Simulation summary

Rb2ScInSe4 (R-3m); DFT (r2SCAN); magnetic moment 0.0 μB/atom
Sr4Al2Ge2S3 (P-3m1, No. 164); hybrid DFT (HSE06); calculated minimum direct band gap 0.62 eV; calculated band gap with SOC 0.37 eV
TaSbO5 (Cc, No. 9), (100) slab; DFT (r2SCAN) (remark: may be polar); surface energy γ 1.2 J/m^2
monoclinic lutetium(III) oxide; an optimally tuned hybrid (PBE-based); tuned short-range Fock exchange fraction α 27.8 %; spread of the Wannier function used for tuning 1.18 Å²
Lu2Hf2WSi4 (Pnma, No. 62); DFT (r2SCAN); volumetric mass density 10.39 g cm⁻³; ΔE vs. competing phases 2 meV atom⁻¹; cohesive energy of the solid 6.12 eV per atom; D(EF) 0.43 per eV per atom
Al2GeO5 (C2/c, No. 15); hybrid DFT (HSE06); E_form -2.6 eV per atom
Sr4La5In5Ta2O24 (P-1, No. 2), ion: Bi3+, site: La1; r2SCAN with spin-orbit coupling, ΔSCF; Stokes shift energy of trivalent bismuth 0.34 eV
Co24TaSe50 (C2/m, No. 12), (001) slab, NSP calculation; r2SCAN+rVV10; surface energy γ 0.7 J/m^2
NbO2 (P21/c); DFT (r2SCAN); magnetic moment 0.0 μB/atom
NaBiS2 (sodium bismuth sulfide) (R-3m, No. 166); r2SCAN+rVV10; volume per atom 23 Å3/atom
Ca2P2Se6 (P2_1/c, No. 14); hybrid DFT (HSE06); magnetic moment 0.0 μB/atom
Y7V8O24 (Cm, No. 8); DFT (r2SCAN); incompressibility 193 GPa
MgCoSnO4 (Imma, No. 74), (110) slab; DFT (r2SCAN); energy change upon H2O adsorption on a metal or metalloid ion -1.24 eV; energy change upon CO adsorption on a metal or metalloid ion -1.07 eV; E_ads(CO) − E_ads(H2O) on a metal or metalloid ion 0.17 eV
Rb2LiAgTeS (P2/m), (001) surface; HSE06, as a correction to r2SCAN+rVV10; IP_HSE06 2.62 eV; EA (HSE06, most stable surface) 0.11 eV
MgGaOSCl (P-3m1); r2SCAN+rVV10; volumetric mass density 3.33 g cm⁻³; ΔE vs. competing phases 76 meV atom⁻¹; cohesive energy of the solid 4.24 eV per atom
Cu2MgHfO4 (P2/m, No. 10); hybrid DFT (HSE06); calculated minimum direct band gap 3.40 eV; calculated band gap with SOC 3.39 eV